First-principles data

According to r2SCAN+rVV10, Mn single atom on pristine InSe monolayer, free-standing (where it lands) (remark: the spin state depends on the k-mesh) has a Hirshfeld moment of Mn of 5.24 μB and a net spin moment of 5 μB.